Relaxed structures from a DFT study of Ga on Al's site at the Sb core of the 90° Shockley partial in AlSb (F-43m)

They can include metastable forms and reference structures, such as a clean host or a free molecule. Learned potentials proposed many of the starting structures, and made any amorphous part.

The defect in the dipole's cell (Al287GaSb288, charge -2), relaxed in r2SCAN:
576
Lattice="21.3824 -21.4636 0.0156 23.9224 21.4636 -0.0279 0 0 17.4789" pbc="T T T"
Sb 22.236 -18.335 0.035
Al 24.735 -17.43 0.027
Sb 17.065 -14.751 0.015
Sb 24.631 -14.752 0.014
Al 19.593 -13.854 0.016
Sb 11.956 -11.193 0.009
Sb 19.569 -11.172 0.01
Al 22.098 -10.278 0.006
Sb 22.147 -7.6 0.007
Al 9.375 -6.67 0.013
Al 17.102 -6.701 0.001
Al 24.675 -6.691 0.001
Al 32.147 -6.737 0.004
Sb 32.198 -4.074 0
Sb 9.281 -3.989 0.021
Sb 24.82 -4.016 0.004
Al 4.184 -3.116 0.022
Al 19.81 -3.138 0.001
Sb 20.182 -0.478 -0.004
Sb 41.704 -0.473 0.016
Sb 27.747 -0.44 -0.008
Al 39.2 0.444 -0.006
Sb 23.021 3.115 -0.008
Sb 38.575 3.08 0.015
Al 41.094 4.03 0.007
Al 18.121 4.065 -0.005
Sb 25.682 6.711 -0.012
Al 20.702 7.599 -0.008
Al 28.218 7.606 -0.015
Al 35.86 7.551 -0.019
Sb 20.734 10.263 -0.008
Sb 28.261 10.289 -0.013
Al 23.232 11.181 -0.011
Al 30.795 11.183 -0.018
Sb 23.2 13.855 -0.008
Sb 30.772 13.869 -0.017
Al 25.705 14.762 -0.01
Sb 25.596 17.436 -0.005
Al 20.578 18.309 -0.011
Al 34.725 -3.312 0.054
Sb 3.808 -0.448 0.12
Al 8.654 0.435 0.069
Al 1.266 0.462 0.079
Sb 35.228 -0.686 0.331
Al 15.091 0.665 0.32
Al 12.728 0.66 1.405
Sb 37.797 -0.693 1.939
Sb 13.33 -3.899 2.019
Al 13.268 -6.607 2.115
Al 38.266 -3.319 2.139
Sb 11.931 3.169 2.054
Al 29.38 4.011 2.146
Al 7.06 4.084 2.146
Al 14.377 4.146 2.143
Al 9.47 7.644 2.117
Al 32.043 7.573 2.148
Sb 18.459 -18.337 2.223
Al 20.973 -17.428 2.22
Sb 20.859 -14.753 2.203
Sb 28.36 -14.717 2.171
Al 15.738 -13.904 2.198
Al 23.375 -13.855 2.197
Sb 15.748 -11.198 2.188
Sb 23.348 -11.178 2.19
Sb 30.826 -11.167 2.161
Al 18.289 -10.289 2.196
Al 25.859 -10.263 2.188
Al 33.342 -10.339 2.174
Al 10.695 -10.246 2.197
Sb 33.334 -7.692 2.182
Sb 18.342 -7.599 2.202
Sb 25.905 -7.591 2.186
Sb 10.714 -7.528 2.193
Al 35.857 -6.923 2.196
Al 20.889 -6.709 2.193
Al 28.421 -6.689 2.177
Sb 35.839 -4.301 2.227
Sb 5.498 -3.991 2.214
Sb 21.031 -4.03 2.201
Sb 28.543 -4.016 2.18
Al 15.978 -3.077 2.16
Al 23.581 -3.117 2.186
Al 31.063 -3.12 2.195
Al 8.025 -3.04 2.248
Sb 31.4 -0.452 2.207
Sb 23.906 -0.449 2.192
Al 19.049 0.426 2.214
Al 26.464 0.469 2.151
Al 42.795 0.462 2.234
Sb 4.6 3.12 2.195
Sb 19.294 3.1 2.178
Sb 26.807 3.136 2.165
Sb 34.503 3.05 2.214
Al 37.143 3.875 2.178
Al 21.802 4.013 2.183
Sb 37.122 6.601 2.17
Sb 21.926 6.689 2.178
Sb 29.487 6.702 2.162
Sb 14.446 6.788 2.169
Al 16.965 7.587 2.169
Al 24.438 7.608 2.176
Sb 16.981 10.238 2.161
Sb 24.484 10.288 2.176
Sb 32.085 10.28 2.159
Al 19.476 11.14 2.173
Al 27.004 11.196 2.174
Sb 19.445 13.803 2.169
Sb 26.983 13.878 2.178
Al 21.928 14.735 2.175
Al 29.507 14.789 2.176
Sb 21.814 17.407 2.181
Al 24.297 18.328 2.179
Sb 23.938 20.999 2.211
Sb 16.551 -0.457 2.252
Al 5.104 0.464 2.284
Sb 7.707 -0.366 2.424
Al 33.95 0.413 2.375
Sb 12.776 -0.408 3.938
Sb 14.511 -7.534 4.339
Al 12.173 -3.007 4.264
Sb 41.442 -0.473 4.339
Al 38.783 0.343 4.304
Ga 30.157 0.474 4.346
Sb 15.546 3.106 4.308
Al 10.732 4.12 4.265
Sb 10.715 6.774 4.287
Al 28.233 7.622 4.349
Al 30.827 11.227 4.344
Sb 30.843 13.933 4.349
Sb 22.242 -18.337 4.402
Al 24.743 -17.428 4.395
Sb 17.029 -14.801 4.382
Sb 24.626 -14.755 4.381
Al 19.563 -13.886 4.384
Al 27.126 -13.847 4.371
Sb 11.955 -11.203 4.38
Sb 19.555 -11.201 4.376
Sb 27.092 -11.175 4.368
Al 22.085 -10.296 4.374
Al 29.597 -10.281 4.352
Al 14.48 -10.249 4.364
Sb 22.141 -7.617 4.372
Sb 29.617 -7.618 4.362
Al 32.131 -6.771 4.366
Al 17.076 -6.672 4.384
Al 24.665 -6.697 4.368
Al 9.46 -6.548 4.383
Sb 32.184 -4.111 4.374
Sb 39.485 -4.128 4.362
Sb 17.178 -3.982 4.395
Sb 24.808 -4.022 4.368
Sb 9.491 -3.814 4.393
Al 34.687 -3.281 4.393
Al 4.147 -3.128 4.389
Al 19.772 -3.122 4.383
Al 27.336 -3.101 4.361
Sb 3.757 -0.459 4.403
Sb 27.635 -0.428 4.356
Al 15.278 0.418 4.412
Al 22.695 0.446 4.401
Al 1.217 0.454 4.413
Sb 38.48 3.025 4.362
Sb 23.031 3.114 4.367
Sb 30.591 3.124 4.361
Sb 8.238 3.257 4.361
Al 18.055 3.986 4.355
Al 25.566 4.034 4.356
Al 33.189 3.988 4.372
Al 41.029 3.973 4.366
Sb 18.172 6.657 4.351
Sb 25.697 6.717 4.357
Sb 33.28 6.682 4.359
Al 35.846 7.54 4.357
Al 13.212 7.637 4.353
Al 20.676 7.569 4.361
Sb 20.715 10.243 4.358
Sb 13.208 10.281 4.352
Sb 28.289 10.312 4.352
Al 15.738 11.072 4.355
Al 23.216 11.166 4.361
Sb 15.728 13.708 4.358
Sb 23.18 13.843 4.363
Al 18.189 14.672 4.353
Al 25.686 14.749 4.361
Sb 25.565 17.424 4.366
Al 20.54 18.333 4.35
Sb 35.089 -0.661 4.518
Sb 20.142 -0.46 4.459
Al 8.831 0.669 4.701
Al 11.19 0.654 5.784
Sb 11.908 3.17 6.433
Sb 15.74 -11.213 6.543
Sb 30.824 -11.184 6.531
Al 25.849 -10.272 6.549
Al 33.333 -10.337 6.55
Al 28.406 -6.699 6.546
Al 13.264 -6.606 6.543
Sb 35.814 -4.315 6.548
Sb 13.322 -3.897 6.538
Al 31.03 -3.138 6.548
Sb 31.278 -0.466 6.543
Al 33.805 0.375 6.536
Sb 34.441 3.022 6.547
Al 37.086 3.832 6.548
Al 14.402 4.035 6.507
Al 21.79 3.999 6.549
Al 29.349 4.041 6.549
Sb 37.106 6.57 6.543
Sb 14.432 6.703 6.523
Sb 21.92 6.679 6.545
Sb 29.476 6.725 6.544
Al 16.948 7.547 6.537
Al 9.474 7.623 6.488
Al 24.437 7.593 6.544
Al 32.022 7.616 6.541
Sb 16.979 10.2 6.536
Sb 24.481 10.273 6.541
Sb 32.076 10.31 6.539
Al 19.469 11.13 6.541
Al 27.002 11.176 6.54
Sb 19.438 13.798 6.54
Sb 26.973 13.856 6.538
Al 21.917 14.746 6.543
Al 29.496 14.758 6.532
Sb 21.793 17.426 6.543
Al 24.282 18.339 6.547
Sb 18.429 -18.357 6.578
Al 20.953 -17.447 6.578
Sb 20.844 -14.769 6.57
Sb 28.355 -14.716 6.569
Al 15.72 -13.922 6.56
Al 23.363 -13.867 6.566
Sb 23.337 -11.188 6.561
Al 18.283 -10.307 6.558
Al 10.695 -10.245 6.561
Sb 33.325 -7.695 6.551
Sb 18.345 -7.619 6.552
Sb 25.89 -7.599 6.554
Sb 10.713 -7.53 6.565
Al 35.849 -6.935 6.552
Al 20.89 -6.722 6.556
Sb 5.476 -4.029 6.556
Sb 21.036 -4.045 6.553
Sb 28.514 -4.026 6.553
Al 38.225 -3.304 6.557
Al 7.989 -3.066 6.559
Al 23.583 -3.128 6.555
Al 15.937 -3.045 6.603
Sb 37.751 -0.674 6.57
Sb 23.932 -0.462 6.566
Al 18.836 0.436 6.632
Al 42.659 0.427 6.567
Al 4.899 0.452 6.612
Al 26.457 0.479 6.558
Sb 4.596 3.127 6.565
Sb 19.266 3.094 6.55
Sb 26.794 3.145 6.553
Al 7.064 4.089 6.572
Sb 23.881 21.009 6.565
Sb 7.386 -0.445 6.656
Sb 16.222 -0.373 6.775
Sb 11.155 -0.434 8.296
Al 11.803 -3.033 8.625
Sb 35.087 -0.665 8.557
Al 10.743 4.106 8.631
Sb 17.028 -14.792 8.748
Sb 24.626 -14.756 8.749
Al 27.114 -13.814 8.74
Sb 11.953 -11.197 8.749
Sb 19.552 -11.193 8.748
Sb 27.087 -11.152 8.737
Al 14.49 -10.281 8.73
Al 22.083 -10.292 8.746
Al 29.598 -10.277 8.715
Sb 14.544 -7.584 8.704
Sb 22.134 -7.612 8.748
Sb 29.619 -7.614 8.727
Al 32.132 -6.763 8.732
Al 17.1 -6.704 8.74
Al 24.662 -6.7 8.744
Sb 32.186 -4.103 8.726
Sb 17.238 -4.026 8.737
Sb 24.798 -4.024 8.749
Al 34.692 -3.286 8.704
Al 19.81 -3.139 8.745
Al 27.327 -3.106 8.744
Sb 20.184 -0.478 8.745
Al 22.719 0.444 8.748
Sb 38.485 3.029 8.737
Sb 8.3 3.123 8.725
Sb 23.022 3.113 8.74
Sb 30.601 3.138 8.738
Sb 15.63 3.255 8.729
Al 25.558 4.029 8.747
Al 33.196 3.997 8.722
Al 41.033 3.98 8.73
Al 18.126 4.065 8.738
Sb 18.203 6.718 8.732
Sb 25.685 6.708 8.737
Sb 33.282 6.689 8.728
Sb 10.706 6.759 8.672
Al 35.846 7.546 8.726
Al 13.213 7.606 8.706
Al 20.703 7.602 8.729
Al 28.22 7.602 8.741
Sb 13.207 10.257 8.711
Sb 20.731 10.268 8.726
Sb 28.263 10.285 8.733
Al 15.734 11.061 8.72
Al 23.232 11.181 8.725
Al 30.796 11.181 8.737
Sb 15.724 13.699 8.716
Sb 23.194 13.856 8.721
Sb 30.774 13.866 8.728
Al 18.187 14.664 8.728
Al 25.702 14.759 8.723
Sb 25.59 17.435 8.719
Al 20.535 18.329 8.734
Sb 22.237 -18.341 8.759
Al 24.735 -17.433 8.758
Al 19.563 -13.879 8.752
Al 9.377 -6.671 8.752
Sb 39.483 -4.136 8.75
Sb 9.285 -3.991 8.759
Al 4.18 -3.119 8.752
Sb 3.789 -0.452 8.836
Sb 41.443 -0.477 8.794
Sb 27.626 -0.436 8.76
Al 38.794 0.348 8.821
Al 8.665 0.433 8.804
Al 1.236 0.452 8.77
Al 30.157 0.481 8.754
Al 15.096 0.666 9.061
Al 12.732 0.66 10.146
Al 33.968 0.412 10.719
Sb 13.331 -3.899 10.759
Sb 11.931 3.169 10.796
Sb 18.46 -18.336 10.931
Al 20.975 -17.428 10.938
Sb 20.86 -14.753 10.932
Sb 28.361 -14.717 10.908
Al 15.739 -13.903 10.937
Al 23.376 -13.854 10.931
Sb 15.749 -11.197 10.926
Sb 23.349 -11.178 10.928
Sb 30.826 -11.166 10.898
Al 18.29 -10.289 10.936
Al 25.859 -10.262 10.927
Al 33.342 -10.337 10.912
Al 10.695 -10.245 10.94
Sb 33.334 -7.689 10.914
Sb 18.342 -7.599 10.942
Sb 25.906 -7.59 10.926
Sb 10.714 -7.527 10.933
Al 35.857 -6.922 10.907
Al 20.889 -6.709 10.936
Al 28.422 -6.688 10.916
Al 13.268 -6.606 10.854
Sb 35.841 -4.299 10.875
Sb 5.499 -3.991 10.945
Sb 21.031 -4.029 10.946
Sb 28.545 -4.014 10.921
Al 15.979 -3.078 10.9
Al 23.581 -3.117 10.94
Al 31.067 -3.118 10.909
Sb 31.413 -0.45 10.899
Al 42.8 0.463 10.893
Sb 4.6 3.12 10.926
Sb 19.294 3.1 10.924
Sb 26.81 3.135 10.936
Sb 34.507 3.051 10.879
Al 37.146 3.877 10.918
Al 21.802 4.014 10.929
Al 7.06 4.084 10.882
Al 14.377 4.146 10.885
Sb 37.123 6.602 10.913
Sb 21.926 6.689 10.916
Sb 29.487 6.705 10.931
Sb 14.446 6.788 10.914
Al 9.47 7.645 10.855
Al 16.965 7.587 10.917
Al 24.438 7.608 10.921
Al 32.044 7.574 10.942
Sb 16.981 10.238 10.918
Sb 24.484 10.288 10.913
Sb 32.085 10.281 10.923
Al 19.477 11.139 10.912
Al 27.004 11.196 10.916
Sb 19.445 13.802 10.913
Sb 26.983 13.879 10.912
Al 21.928 14.735 10.906
Al 29.508 14.79 10.916
Sb 21.816 17.407 10.899
Al 24.298 18.328 10.902
Sb 23.942 20.999 10.906
Al 38.269 -3.321 10.973
Al 8.026 -3.039 10.982
Sb 16.551 -0.457 10.996
Sb 23.906 -0.448 10.964
Al 19.05 0.426 10.961
Al 5.106 0.464 10.996
Al 26.464 0.467 10.973
Al 29.382 4.016 10.954
Sb 37.807 -0.695 11.182
Sb 7.708 -0.365 11.153
Sb 12.77 -0.408 12.678
Sb 35.24 -0.686 12.766
Al 34.725 -3.312 13.048
Al 12.17 -3.007 13.003
Sb 15.543 3.105 13.049
Al 10.73 4.125 13.004
Sb 10.716 6.781 13.027
Sb 22.242 -18.33 13.126
Al 24.745 -17.425 13.126
Sb 17.069 -14.759 13.116
Sb 24.632 -14.75 13.116
Al 19.595 -13.86 13.12
Al 27.132 -13.84 13.108
Sb 11.959 -11.196 13.119
Sb 19.573 -11.18 13.115
Sb 27.101 -11.167 13.106
Al 22.1 -10.282 13.114
Al 29.607 -10.269 13.089
Al 14.486 -10.242 13.101
Sb 22.154 -7.605 13.113
Sb 29.635 -7.604 13.098
Sb 14.512 -7.529 13.077
Al 17.078 -6.668 13.124
Al 24.678 -6.688 13.111
Al 32.148 -6.741 13.096
Al 9.458 -6.546 13.123
Sb 32.198 -4.077 13.104
Sb 39.528 -4.145 13.148
Sb 17.178 -3.98 13.136
Sb 24.829 -4.015 13.113
Sb 9.487 -3.812 13.132
Al 4.153 -3.125 13.118
Al 19.773 -3.12 13.126
Al 27.361 -3.096 13.117
Sb 3.779 -0.454 13.119
Sb 41.713 -0.47 13.114
Sb 27.759 -0.44 13.122
Al 39.207 0.443 13.127
Al 1.249 0.465 13.105
Sb 23.031 3.117 13.115
Sb 30.669 3.083 13.126
Sb 38.575 3.078 13.085
Sb 8.235 3.262 13.1
Al 33.288 3.885 13.127
Al 18.05 3.987 13.097
Al 25.566 4.037 13.117
Al 41.094 4.024 13.09
Sb 33.324 6.61 13.12
Sb 18.17 6.658 13.097
Sb 25.695 6.721 13.105
Al 35.864 7.55 13.102
Al 13.212 7.649 13.094
Al 20.675 7.567 13.099
Al 28.23 7.627 13.106
Sb 20.718 10.238 13.093
Sb 13.209 10.297 13.094
Sb 28.288 10.317 13.099
Al 15.733 11.11 13.1
Al 23.217 11.166 13.097
Al 30.826 11.23 13.099
Sb 15.722 13.758 13.1
Sb 23.186 13.842 13.092
Sb 30.841 13.937 13.094
Al 18.209 14.662 13.111
Al 25.69 14.752 13.094
Sb 25.573 17.426 13.091
Al 20.586 18.312 13.095
Sb 20.141 -0.458 13.207
Al 15.272 0.417 13.153
Al 22.693 0.448 13.163
Al 30.364 0.397 13.218
Al 8.822 0.672 13.437
Al 11.182 0.654 14.523
Sb 11.903 3.171 15.172
Al 14.398 4.038 15.246
Al 9.48 7.641 15.227
Sb 18.462 -18.331 15.318
Al 20.979 -17.429 15.318
Sb 20.867 -14.751 15.309
Sb 28.361 -14.706 15.309
Al 15.782 -13.865 15.299
Al 23.382 -13.854 15.305
Sb 15.768 -11.17 15.282
Sb 23.352 -11.176 15.3
Sb 30.839 -11.161 15.271
Al 18.308 -10.28 15.297
Al 25.863 -10.26 15.289
Al 33.347 -10.294 15.289
Al 10.694 -10.245 15.301
Sb 18.359 -7.598 15.292
Sb 25.912 -7.587 15.294
Sb 33.35 -7.641 15.291
Sb 10.71 -7.53 15.305
Al 35.864 -6.821 15.292
Al 20.904 -6.709 15.296
Al 28.429 -6.684 15.286
Al 13.262 -6.606 15.283
Sb 35.853 -4.169 15.291
Sb 5.471 -4.02 15.296
Sb 21.048 -4.035 15.292
Sb 28.568 -4.017 15.292
Sb 13.317 -3.897 15.278
Al 38.286 -3.181 15.295
Al 7.986 -3.062 15.299
Al 23.598 -3.118 15.295
Al 31.074 -3.052 15.292
Al 15.932 -3.046 15.343
Sb 23.971 -0.456 15.306
Sb 31.789 -0.496 15.298
Sb 38.094 -0.493 15.299
Al 35.516 0.374 15.29
Al 26.517 0.461 15.294
Al 42.879 0.475 15.308
Sb 34.724 2.988 15.288
Sb 4.59 3.134 15.304
Sb 19.261 3.092 15.289
Sb 26.825 3.136 15.291
Al 21.781 4.003 15.288
Al 29.395 4.021 15.288
Al 37.259 3.956 15.288
Al 7.061 4.095 15.311
Sb 14.429 6.707 15.262
Sb 21.916 6.681 15.285
Sb 29.489 6.71 15.285
Sb 37.18 6.659 15.282
Al 16.942 7.561 15.276
Al 24.43 7.602 15.283
Al 32.046 7.576 15.281
Sb 16.974 10.218 15.276
Sb 24.477 10.281 15.281
Sb 32.085 10.283 15.279
Al 19.476 11.113 15.281
Al 26.996 11.187 15.28
Sb 19.462 13.773 15.281
Sb 26.97 13.865 15.278
Al 21.937 14.734 15.282
Al 29.492 14.769 15.272
Sb 21.837 17.409 15.283
Al 24.318 18.336 15.287
Sb 24.03 21.017 15.305
Sb 7.378 -0.44 15.395
Al 18.824 0.435 15.372
Al 4.889 0.456 15.351
Sb 16.213 -0.375 15.514
Sb 11.146 -0.432 17.038
Sb 14.545 -7.58 17.445
Sb 39.522 -4.149 17.444
Al 11.799 -3.032 17.365
Al 30.35 0.398 17.37
Al 33.285 3.886 17.445
Al 10.741 4.11 17.37
Sb 33.321 6.613 17.445
Sb 10.707 6.766 17.411
Al 13.213 7.617 17.443
Sb 13.208 10.272 17.448
Al 18.204 14.657 17.449
Al 27.119 -13.808 17.482
Sb 27.095 -11.145 17.478
Al 14.495 -10.277 17.472
Al 29.607 -10.266 17.457
Sb 29.636 -7.602 17.47
Sb 17.238 -4.024 17.475
Al 27.354 -3.097 17.467
Al 22.716 0.446 17.466
Sb 8.296 3.126 17.465
Sb 30.666 3.084 17.451
Sb 15.626 3.254 17.466
Al 25.557 4.031 17.464
Sb 18.201 6.718 17.465
Al 15.729 11.098 17.453
Sb 15.718 13.748 17.452
